Simulation summary

* trigonal MgCdZn<sub>2</sub>S<sub>4</sub> (P3m1, no. 156), (11-20) surface, 7.8 Å film: PET-MAD-S 1.6 (machine-learned potential) surface energy σ 0.47 J/m²
* D022 vanadium trialuminide, (1 0 0) surface, 5.7 Å film: vdW-DF (remark: doubtful: it includes the strain energy of another functional's geometry) surface energy σ 1.82 J/m²
* monoclinic gallium oxide, (1 0 0) surface, 6.0 Å film: PBE+D3 (remark: doubtful: it includes the strain energy of another functional's geometry) surface energy σ 0.65 J/m²
* orthorhombic MgCd<sub>2</sub>Zn<sub>2</sub>Te<sub>5</sub> (Imm2, no. 44), (0 1 0) surface, 8.9 Å film: SevenNet-l3i5 (machine-learned potential) surface energy σ 0.20 J/m²
* orthorhombic CoPtSi<sub>2</sub> (Pmn2<sub>1</sub>, no. 31), (1 0 0) surface, 8.6 Å film: MACE-MPA-0 (machine-learned potential) surface energy σ 1.87 J/m²
* monoclinic In<sub>3</sub>AlGaN<sub>2</sub>As<sub>3</sub> (Cm, no. 8), (0 1 0) surface, 7.8 Å film: LDA (remark: doubtful: it includes the strain energy of another functional's geometry) surface energy σ 0.62 J/m²
* TaWSi4 (Cmmm), (010) surface, 15.9 Å film: GGA-PBE surface energy σ 2.22 J/m²
* trigonal LiNiO<sub>6</sub>I (P312, no. 149), (11-20) surface, 7.5 Å film: vdW-DF2 (remark: doubtful: it includes the strain energy of another functional's geometry) surface energy σ 1.24 J/m²
* trigonal Fe<sub>2</sub>Mn (P-3m1, no. 164), (0001) surface, 17.9 Å film: GGA-PBEsol (remark: not the ground state; doubtful) surface energy σ 2.73 J/m²
* titanium nitride, (0 0 1) surface, 6.3 Å film: GGA-PBE surface energy σ 1.28 J/m²
* tetragonal AgCu (P4/nmm, no. 129), (1 1 0) surface, 5.9 Å film: EAM (force field) surface energy σ 1.19 J/m²
* monteponite (cadmium oxide), (1 1 0) surface, 20.3 Å film: rSCAN (remark: doubtful: it includes the strain energy of another functional's geometry) surface energy σ 1.49 J/m²; vs measured: CdO (Fm-3m): mean surface energy = 0.5 J/m² (rough surface enthalpy from heat of dissolution of powder, heat of solution calorimetry)
* orthorhombic Ni<sub>2</sub>AuSn (Cmcm, no. 63), (0 0 1) surface, 8.6 Å film: vdW-DF-cx (remark: doubtful: it includes the strain energy of another functional's geometry) surface energy σ 1.55 J/m²
* O3-NaCoO2 (R-3m), (11-20) surface, 4.3 Å film: PBE+U (remark: doubtful: it includes the strain energy of another functional's geometry) surface energy σ 2.08 J/m²
* orthorhombic LaTaN<sub>2</sub>O (Fmmm, no. 69), (1 1 0) surface, 5.6 Å film: WC (remark: doubtful: it includes the strain energy of another functional's geometry) surface energy σ 1.36 J/m²
* zinc oxide, (10-10) surface, 5.7 Å film: PBE+D4 (remark: doubtful: it includes the strain energy of another functional's geometry) surface energy σ 1.03 J/m²
* Fe2ZrSi2 (I4/mmm), (100) surface, 5.7 Å film: LDA (remark: doubtful: it includes the strain energy of another functional's geometry) surface energy σ 3.12 J/m²
* monoclinic CoAuSe<sub>4</sub> (P2<sub>1</sub>/c, no. 14), (0 1 0) surface, 6.0 Å film: GGA-PBE surface energy σ 0.29 J/m²
* HfN (P63/mmc), (10-10) surface, 10.9 Å film: GGA-PBE surface energy σ 2.10 J/m²
* GeSiO4 (C2221), (110) surface, 15.2 Å film: GGA-PBE surface energy σ 0.90 J/m²
* orthorhombic Nb<sub>2</sub>CN (Imm2, no. 44), (1 0 0) surface, 9.0 Å film: GGA-PBE surface energy σ 2.65 J/m²
* trigonal GaAlAsSb (P3m1, no. 156), (11-20) surface, 4.2 Å film: LDA (remark: doubtful: it includes the strain energy of another functional's geometry) surface energy σ 0.62 J/m²
* MgZnO2 (P3m1), (11-20) surface, 9.9 Å film: GGA-PBEsol (remark: doubtful: it includes the strain energy of another functional's geometry) surface energy σ 1.38 J/m²
* KSbSe2 (P2/c), (001) surface, 6.3 Å film: PET-MAD-S 1.6 (machine-learned potential) surface energy σ 0.14 J/m²
* tetragonal In<sub>3</sub>NAs<sub>2</sub> (I-4m2, no. 119), (1 0 0) surface, 4.1 Å film: r²SCAN surface energy σ 0.49 J/m²
* monoclinic HZO (P2<sub>1</sub>/m, no. 11), (0 1 0) surface, 3.6 Å film: GGA-PBE surface energy σ 0.81 J/m²
* L12 PtNi<sub>3</sub> (Pm-3m, no. 221), (1 1 1) surface, 6.3 Å film: WC (remark: doubtful: it includes the strain energy of another functional's geometry) surface energy σ 2.12 J/m²
* RuNiAl2 (P4/mmm), (110) surface, 10.5 Å film: WC (remark: doubtful: it includes the strain energy of another functional's geometry) surface energy σ 2.14 J/m²
* rhombohedral GeSi<sub>3</sub>C<sub>3</sub>Sn (R3m, no. 160), (11-20) surface, 8.4 Å film: SevenNet-0 (machine-learned potential) surface energy σ 0.72 J/m²
* Li2ZnSi3 (P3m1), (11-20) surface, 8.1 Å film: GGA-PBE surface energy σ 0.76 J/m²
* rhombohedral Ga<sub>2</sub>PSb (R-3m, no. 166), (11-20) surface, 3.7 Å film: PET-OMat-S (machine-learned potential) surface energy σ 0.35 J/m²
* orthorhombic WMo<sub>2</sub> (Fmmm, no. 69), (0 0 1) surface, 6.7 Å film: GGA-PBE (remark: doubtful: it includes the strain energy of another functional's geometry) surface energy σ 2.91 J/m²